DFT results

[r2SCAN+rVV10] amorphous SiO2 surface at a coverage of 4.1 OH per nm², Si atom (in C2H7OSi; bonded to O and 2 C, and to O of the surface) of the adsorbed product of the step O-SiMe2(NMe2)* + H2O → O-SiMe2(OH)* + HNMe2 (earlier: SiMe2(NMe2)2 binds at O-H and loses NMe2 as HNMe2), coverage 0.69 × 10¹⁴ cm⁻² (remark: one small patch, and a learned potential made the glass; the surface is metastable, as it has a lower form; the product may have lower forms): bond distance R(Si–O) = 1.67 angstrom, d_min(Si–C) = 1.84 angstrom, max. Si-C bond distance = 1.85 angstrom, adsorbate–substrate bond distance d(Si–O) = 1.64 angstrom, height along the surface normal, measured from the adsorbate-free slab's topmost heavy atom = 0.3 angstrom